| Crystal | Space group | System | Theory | Remark | Result |
|---|---|---|---|---|---|
| AuCr2Se4 | No. 227 | - | PET-OMat-S (machine-learned potential) | - | longitudinal sound velocity vl (polycrystalline) 3.920 km s⁻¹; transverse sound velocity vt of the polycrystalline aggregate 1.951 km s⁻¹; θD from the mean sound velocity 234.0 K |
| Ca2Mg2Se5Sn | No. 107 | in the Pb2SnMg2Se5 lattice | DFT-PBEsol | doubtful: the gap is so narrow that the bands may be inverted | electron effective mass 0.23 m_0 |
| CoF6Pt | No. 148 | - | PBEsol+U | - | maximum site-projected spin moment 2.790 Bohr magnetons |
| CoNi2Li | P4/mmm | on the lattice of CoNi2Zn | PBEsol+SOC | - | net magnetic moment μ 0.65 μB per atom |